formula	symmetry	system	functional	remark	result
interstitial C in the Ru(0001) subsurface	-	C: 1.7 at./nm², strongest-binding site ≤ 2.15 Å deep	rev-vdW-DF2	-	height h of C above the top atoms of the bare surface -0.70 Å; d_min(C–Ru) 1.96 Å; atoms-in-molecules (AIM) charge of carbon -0.76 e
gaseous Pt(O2CH)2⁺	-	doublet, cation of: bis(formato)platinum	ωB97X-D3(BJ)	-	Pt–O distance (center to ligand) 1.992 Å; smallest ∠(O–Pt–O) 65 °; maximum bond angle θ(O-Pt-O) 180 °
wurtzite GaN	P63mc	Si on N's site, in its lowest form at each charge	DD-r2SCAN	not checked against measurements	min eig(Pij), elastic dipole tensor, q = -1, EF − E_VBM = 0 (positive for expansion) 22.6 eV; intermediate principal double-force moment of the defect (elastic dipole, positive = expansive), charge -1, Fermi level at the top of the valence band 22.6 eV; maximum principal elastic dipole, charge -1, EF − E_VBM = 0 (positive for expansion) 26.9 eV
dissociation of adsorbed cyclo[C(CH2CH3)CH2CH2CH2CH2] into cyclo[C(CH2CH3)CH2CH2CH2CH]* and H* on Ir(111)	-	-	harmonic transition-state theory on r2SCAN+rVV10//rev-vdW-DF2	the same calculation in rev-vdW-DF2 missed its lab check on barriers	log10 of the forward rate constant in s⁻¹ at 200 °C 10.9; log10 of the forward rate constant in s⁻¹ at 300 °C 11.2; log10 of the forward rate constant in s⁻¹ at 400 °C 11.5; 300 °C reverse rate constant per site at unit coverages, log10(k/s⁻¹) 5.4
diamond cubic Si	Fd-3m	N-N pair (N(i)–N(i)), most stable configuration of each charge state	HSE06	-	formation energy change ΔE_form of the defect in charge state 0 for a -1.5% hydrostatic change in cell volume 127 meV; formation energy change ΔE_form of the defect in charge state 0 for a +1.5% hydrostatic change in cell volume -121 meV; change in defect formation energy at -2% biaxial strain in the (001) plane, most favorable orientation, charge state 0 -193 meV; change in defect formation energy at +2% biaxial strain in the (001) plane, most favorable orientation, charge state 0 -402 meV; change in defect formation energy at -1% strain under uniaxial stress along [110] for charge state 0, most favorable orientation -82 meV; change in defect formation energy at +1% strain under uniaxial stress along [110] for charge state 0, most favorable orientation -156 meV
TiN (100), bare	-	tetrakis(dimethylamido)molybdenum adsorbed on a full inhibitor layer of bis(dimethylamino)dimethylsilane (bound by SiMe2(NMe2)2 → SiC4H12N* + C2H6N*; 1.1 per nm²), less one molecule per cell,, lateral cell area: 1.78 nm²	rev-vdW-DF2//r2SCAN+rVV10	not checked against measurements	molecular adsorption energy, E(surface + molecule) − E(surface) − E(molecule) -2.56 eV
monoclinic HfO2	P21/c	In on Hf's site next to a vacancy of O, charge -2, spin 1/2, on the O site with 3 Hf at a mean 2.08 Å, about C1 symmetry, nucleus: Hf with 7 O at 2.04 to 2.26 Å, 5.8 Å from the atom with the most spin	r2SCAN on HSE06 geometries	-	Voronoi atomic spin population ρ 0.009 electrons
the reaction SiHCH3* → CH3* + SiH* on Si-terminated NiSi2(111)	-	-	harmonic transition-state theory on r2SCAN+rVV10//rev-vdW-DF2	the same calculation in rev-vdW-DF2 missed its lab check on barriers	log10 of the forward rate constant in s⁻¹ at 200 °C -1.5; log10 of the forward rate constant in s⁻¹ at 300 °C 0.9; log10 of the forward rate constant in s⁻¹ at 400 °C 2.7; 300 °C reverse rate constant per site at unit coverages, log10(k/s⁻¹) -1.3
InGaZnO4	P2/m	Sn-O pair (Sn(Ga)–O(i)), Ga and Zn ordered in rows, charge 0, spin 1/2, about C1 symmetry, nucleus: In with 6 O at 2.14 to 2.22 Å, 4.04 Å from the atom with the most spin	HSE06	this charge is never the stable one	indium-115 quadrupole coupling constant eQV_zz/h 161 MHz; ηQ 0.47; Voronoi atomic spin population ρ 0.001 electrons; s contribution to the site's PAW-sphere spin magnetisation -0.001 electrons; net p-electron spin within the atom's projector augmented-wave sphere 0.001 electrons; atomic d spin population ρd (PAW sphere) 0.001 electrons
a-InZnO (In:Zn = 1:5)	-	O atom (neighbours Zn at 1.97 Å (which has 3 O), Zn at 1.97 Å (4 O), Zn at 1.98 Å (4 O), In at 2.13 Å (5 O); 3.66 Å from the defect) at an O vacancy holding one H (charge +1; as H on metal; the missing O was bonded to 1 In and 3 Zn; nearest metals Zn at 1.9 Å, Zn at 2.0 Å, In at 2.4 Å, Zn at 2.8 Å and Zn at 3.1 Å)	LAK on r2SCAN geometries	such values missed their lab check; a learned potential made the glass	C_Q (e²qQ/h) of ¹⁷O -2.87 MHz; asymmetry parameter η of the electric field gradient tensor 0.41
isolated system of one neutral fluorine atom and one neutral mercury atom	-	lowest-lying state found, rV(r)/(Z_1Z_2) in atomic units	scalar-relativistic r2SCAN	not checked against measurements	V(r)/[Z₁Z₂e²/(4πε₀r)] at a separation of 0.25 Å 0.168; V(r)/[Z₁Z₂e²/(4πε₀r)] at a separation of 0.3 Å 0.129; V(r)/[Z₁Z₂e²/(4πε₀r)] at a separation of 0.35 Å 0.101; V(r)/[Z₁Z₂e²/(4πε₀r)] at a separation of 0.4 Å 0.0811; V(r)/[Z₁Z₂e²/(4πε₀r)] at a separation of 0.45 Å 0.0656; V(r)/[Z₁Z₂e²/(4πε₀r)] at a separation of 0.5 Å 0.0532
gaseous CoF(NH2)	-	name: amidofluorocobalt	ωB97M-V without VV10//ωB97X-D3(BJ)	not checked against measurements	mean electronic polarisability at zero frequency 5.84 Å^3
a-InZnO (In:Zn = 1:1)	-	O atom (of those within 4 Å) whose 1s level changes most at interstitial H (charge -1)	HSE06 on r2SCAN geometries	such values missed their lab check; a learned potential made the glass; some sites may ionize in a larger cell; some sites include a lasting rearrangement of the glass; most sites probably have a lower form	16-site mean of the magnitude of C_Q = eQV_zz/h for O-17 3.37 MHz; lowest absolute value of C_Q(¹⁷O) across 16 sites 1.42 MHz; largest absolute ¹⁷O quadrupole coupling constant C_Q among 16 sites 6.18 MHz; 1σ spread in the magnitude of C_Q(¹⁷O) across 16 sites 1.29 MHz; mean abs(C_Q) of ¹⁷O bonded to 2 In and 1 Zn (3 sites) 5.45 MHz; mean abs(C_Q) of ¹⁷O bonded to 2 In and 2 Zn (4 sites) 2.38 MHz
F on O's site in amorphous In-Zn oxide (In:Zn = 1:2)	-	at an O site originally bonded to Zn at 1.88 Å, In at 2.03 Å, In at 2.05 Å, Fermi level at the conduction band minimum, against ½F2 and ½O2	HSE06 (relaxed in HSE06)	a learned potential made the glass; not checked against measurements; one site in one model	E_form, charge state +1 -0.83 eV; E_form, charge state -1 0.00 eV
OH-terminated amorphous Al2O3 (7.2 OH nm⁻²)	-	reaction O-[C4H12NSi]* + HfCl4 → O-HfCl3* + [C4H12NSi]Cl at a full inhibitor layer of bis(dimethylamino)dimethylsilane (bound by SiMe2(NMe2)2 + H* → SiC4H12N* + C2H7N; 1.8 per nm²), less one molecule per cell,, lateral cell area: 1.11 nm²	r2SCAN+rVV10	an unconfirmed saddle; one patch of a glass that a learned potential made; the slab has a lower form	QTAIM charge of the reacting O atom at the transition state -1.43 e; QTAIM charge of the reacting Si atom at the transition state 2.95 e; QTAIM charge of the reacting Hf atom at the transition state 2.50 e; QTAIM charge of the reacting Cl atom at the transition state -0.74 e
polar orthorhombic (Pca21) Hf0.5Zr0.5O2	-	(111) film at -3% biaxial strain, one quasi-random Hf16Zr16O64 cell, uniform polarization reversal with oxygen crossing the cation planes, through Pbcm	r2SCAN	the same calculation in r2SCAN+rVV10 missed its lab check; real films switch at far lower fields	intrinsic switching field from the maximum slope of the energy path, forward 16.9 MV/cm; theoretical intrinsic coercivity from the steepest slope of the polarization-reversal path, backward 16.5 MV/cm
CuAl2	I4/mcm	Zn on the Al site, rich limits from the elemental reference phases or the onset of spontaneous vacancy formation, neglecting secondary compound phases	RPBE on r2SCAN geometries	not checked against measurements	solution energy of Zn under Cu-rich conditions, relative to bulk Zn 0.11 eV; solution energy of Zn under Al-rich conditions, relative to bulk Zn 0.34 eV
reaction HI* → H* + I* on Al/Ni-terminated NiAl(110) precovered with 4.3 I per nm²	-	simulation cell of 0.94 nm² in the surface plane	harmonic transition-state theory on RPBE//rev-vdW-DF2	the reactant is unbound in this method, so this means little	log10 of the forward rate constant in s⁻¹ at 200 °C 9.9; log10 of the forward rate constant in s⁻¹ at 300 °C 10.3; log10 of the forward rate constant in s⁻¹ at 400 °C 10.5
OH/H-terminated Ge(100)-(2×1) (one of each per dimer, all OH on the same side of the dimer row)	-	band of the O-H stretch of OH bonded to Ge (4 modes per cell) at the reacting site before the step O-H* + SiMe3(NMe2) → O-SiMe3* + HNMe2, lateral cell size 1.3 nm²	r2SCAN+rVV10	-	⟨d⟩ of the stretching bonds 0.965 Å; Cartesian IFC between the bonded atoms in the bond direction 48.8 eV/Å²
H-terminated Si0.5Ge0.5(001)-(2×1) at the in-plane lattice parameter of Si (−2.0% strain)	-	reaction PH3(g) + H* → PH2* + H2(g) (exchange with a surface group; the two bonds swap partners) at a surface Si atom, 2.36 nm² slab cell	RPBE//r2SCAN+rVV10	not checked against measurements; one random arrangement of the alloy	energy barrier measured from the adsorbed state 2.08 eV; relative energy of the transition state (zero = separated reactants) 2.28 eV; reverse activation energy from the adsorbed products 2.33 eV; overall barrier height, largest energy difference between any state and a later, higher one, counting desorption 2.28 eV
AlN(10-10) terminated by Al–NH2 and N–H groups (one per surface Al and N, respectively)	-	reaction N-AlMeCl* + NH2 → N-AlCl(CH2)* + NH3 (hydrogen abstraction by a radical; following N-H* + AlMe2Cl → N-AlMeCl* + CH4; the grafted Al is bonded to one N and one NH2 of the surface), periodic cell with a 0.93 nm² cross section	r2SCAN+rVV10	-	post-reaction HOMO level of the slab relative to E_vac (any gaseous by-product removed) -5.74 eV; lowest unoccupied eigenvalue of the final-state slab (E_vac = 0, any gas-phase product removed) -2.94 eV; outward dipole of the supercell after the reaction and removal of any gaseous by-product, minus that of the pre-reaction surface 0.00 e Å
the aqueous cleavage of the In-O bond of [In(OH)3-OSi(OH)3]⁻ (a cluster model of a silicate of In) by H2O2 (keeping its O-O bond)	-	3 further explicit waters, etchant at 1 mol/L, a path on which the metal first binds the new group	ωB97M-V/SMD//B3LYP-D4	this method missed its lab check; the change with temperature is unreliable; the metal has fewer neighbors than in many solids, so may react far more easily than its film; the metal may hold too few waters; ωB97M-V's barriers on metals are below measured ones; forms with a further bridge, which can be much lower, were left out	free energy of activation ΔG_act (80 °C, max. rise from reactants or any prior minimum) 46.6 kJ mol⁻¹; base-10 logarithm of the per-bond Eyring rate in s⁻¹ at 80 °C and an etchant concentration of 1 mol L⁻¹ 6.0
gas-phase oxidative addition of CH4 to W(CO)5 to form WH(CH3)(CO)5	-	-	transition-state theory with Eckart tunneling on PBE0-D3(BJ)//ωB97X-D3(BJ)	the same calculation in ωB97M-V missed its lab check on rates; may be far slower at low pressure	base-10 logarithm of the limiting high-pressure rate constant k∞ in cm³ molecule⁻¹ s⁻¹ at 100 °C -23.5; base-10 logarithm of the limiting high-pressure rate constant k∞ in cm³ molecule⁻¹ s⁻¹ at 200 °C -21.1; base-10 logarithm of the limiting high-pressure rate constant k∞ in cm³ molecule⁻¹ s⁻¹ at 300 °C -19.4; base-10 logarithm of the limiting high-pressure rate constant k∞ in cm³ molecule⁻¹ s⁻¹ at 400 °C -18.3
reaction GaH2I(g) + e⁻ → GaHI⁻(g) + H(g)	-	-	ωB97M-V//ωB97X-D3(BJ)	not checked against measurements	thermodynamic threshold energy at 0 K 1.02 eV
α-quartz SiO2(10-10) with 7.6 vicinal silanols per nm²	-	Cl atom (in Cl3Hf; bonded to Hf; accepting an H bond from O; one of 3 alike) of the adsorbed product of the step O-H* + HfCl4 → O-HfCl3* + HCl, at a coverage of 0.76/nm²	r2SCAN ΔSCF on r2SCAN+rVV10 geometries	not checked against measurements; the product may have lower forms	Cl 2p3/2 core-level shift (CLS) from the line of Cl bound to Hf in gas-phase HfCl4 -1.61 eV; initial-state part of BE(Cl 2p3/2) − BE(2p3/2 of Hf-bonded Cl in HfCl4 gas) -0.89 eV; screening term in ΔEB(Cl 2p3/2) relative to Hf-bound Cl in HfCl4(g) -0.72 eV
the CsCl-type RuAl(110) / 4 atomic planes of hcp Ti(0001) / CsCl-type RuAl(110) junction	-	listed from the bottom up, matched at 6:10:6 surface cells, strained by up to 1.1%, each crystal's close-packed rows turned from the last one's by 19° then 19°	PBEsol + Landauer transport	the same calculation in r2SCAN missed its lab check on sharp joins of pure metals; an idealized interface	areal resistance 3.25 fΩ m²; R̄ 81.6 %; areal Landauer conductance 0.2511 ×10¹⁵ S/m²
gas-phase reaction GaBr3(NH2Me) → GaBr3 + MeNH2	-	-	ωB97M-V//PBE0-D3(BJ)	this method missed its lab check	DH_298 (bond dissociation enthalpy) 138.7 kJ mol⁻¹; reaction Gibbs energy, ΔrG, at T = 298 K and p = 1 bar 92 kJ mol⁻¹; reaction Gibbs energy, ΔrG, at T = 500 K and p = 1 bar 59 kJ mol⁻¹; reaction Gibbs energy, ΔrG, at T = 700 K and p = 1 bar 27 kJ mol⁻¹
CH3C(C)CH adsorbed on the Ni (111) facet	-	-	rev-vdW-DF2	-	Bader net charge Q_ads -0.68 e; Δφ on adsorption at 0.85 nm² per adsorbate -0.71 eV; maximum harmonic vibrational wavenumber of the adsorbate 3026 1/cm
amorphous 1:3:2 indium-gallium-zinc oxide	-	In atom (bonded to 6 O at 2.10 to 2.34 Å), quenched sample no. 3, free of defects	LAK on r2SCAN geometries	such values missed their lab check, which had only other elements; a learned potential made the glass	nuclear quadrupole interaction constant C_Q(¹¹⁵In) 257 MHz
the gas-phase reaction SiMe3(OH) → SiMe3 + OH	-	-	r2SCAN-D4//PBE0-D3(BJ)	not checked against measurements	DH_298 (bond dissociation enthalpy) 522.1 kJ mol⁻¹
NbSi2	P6222	Nb-Si divacancy	r2SCAN	this method missed its lab check on diffusion in compounds	defect formation energy (effective), E_f^eff, for the on-stoichiometry crystal at 300 °C 4.60 eV
gaseous GaH3(NMe3)⁺	-	doublet, cation of: trihydrido(trimethylamine)gallium	ωB97X-D3(BJ)	-	highest Hirshfeld spin population on one terminal hydrogen atom bound to the central gallium 0.33; Hirshfeld spin population on the trimethylamine ligand 0.03